DFT results

At the r²SCAN level, Ni9ZnAs2 (I4/mmm) shows a Ni–As nearest-neighbor distance of 2.46 Å, a shortest Ni–Ni bond length of 2.47 Å and a Ni–Zn nearest-neighbor distance of 2.49 Å.
At the r2SCAN+rVV10 level, MgTi3S6 (P-3m1) shows a Ti 3d electron count per atom (filled states) of 2.7, a centre of gravity of the occupied Ti 3d states with respect to the Fermi energy of -3.29 eV, a S 3p electron count per atom (filled states) of 4.7 and a centre of gravity of the occupied S 3p states with respect to the Fermi energy of -3.99 eV.
According to r²SCAN, YMg2Pt3 (P4/mmm) has an E_f of -0.99 eV atom⁻¹.
At the r2SCAN+U shifted to the HSE06 gap level, RbBiMnF6 (P312) shows an absorption threshold for vertical transitions at α = 1 μm⁻¹ of 4.80 eV, a computed energy difference ΔE (absorption onset minus band gap) of 0.08 eV, an absorption threshold for vertical transitions at α = 10 μm⁻¹ of 6.32 eV, a direct contribution to the absorption coefficient at 589 nm of 0.00 per μm and an ideal solar cell efficiency for a 0.5 μm thick absorber with direct absorption only of 0.0 %.
At the r²SCAN level, LiSmSn (P63mc) shows a bare conduction-electron plasma energy Ep of 1.69 eV, a lowest unscreened intraband plasma energy over electric-field directions of 1.51 eV, an energy of the lowest-lying plasmon of 12.94 eV, a solar energy absorption of an opaque layer of 54 %, a light transmittance τv of a 10 nm layer of 32 % and a spectral width of the indefinite-permittivity range of 0.00 eV.
At the r²SCAN level, Sc6MgIn5 (Immm) shows a DOS(EF) of 0.58 per eV per atom.
According to r²SCAN, CaLaRhCu (Amm2) has a wavelength of the reflectance dip of 420 nm and a dip reflectance of 47 %.
According to r2SCAN+U, manganic fluoride (C2/c) has an opposite-spin valence band edge below the VBM of 2.56 eV and an opposite-spin CBM relative to the overall CBM of 2.69 eV.
According to r2SCAN+U, Sr3Mn2ScO9 (P-3m1) has an elastic stiffness constant C11 of 305 GPa, an elastic stiffness constant C12 of 97.8 GPa, an elastic stiffness constant C13 of 102 GPa, an elastic stiffness constant C33 of 289 GPa, an elastic stiffness constant C44 of 112 GPa and an elastic stiffness constant C14 of -10.0 GPa.
At the r²SCAN level, Mg2In3Ga4 (P-1) shows an elastic stiffness constant C44 of 5.6 GPa, an elastic stiffness constant C55 of 15.5 GPa, an elastic stiffness constant C66 of 7.7 GPa, an elastic stiffness constant C14 of -2.8 GPa, an elastic stiffness constant C15 of -8.6 GPa and an elastic stiffness constant C16 of -3.7 GPa.
At the r²SCAN level, Ti3V4Mo2 (C2/m) shows an elastic stiffness constant C46 of -11.5 GPa.
According to r2SCAN+rVV10, AuSb2F12 (P-1) has an elastic stiffness constant C45 of -1.9 GPa, an elastic stiffness constant C46 of -2.9 GPa and an elastic stiffness constant C56 of -1.3 GPa.